{"formula": "CsRbAu2Te2", "sg": "#10", "case": "(2+2) SL", "xc": "PET-OMat-S (machine-learned potential)", "remark": "doubtful: it relaxed to a cell whose proportions differ from the given one's by over 8%", "G_Hill [GPa]": 3.34, "Young's modulus (Voigt–Reuss–Hill average) [GPa]": 8.96}
{"formula": "CoNiGe4", "sg": "P4/mmm", "xc": "rSCAN", "theoretical bandgap [eV]": 0.0}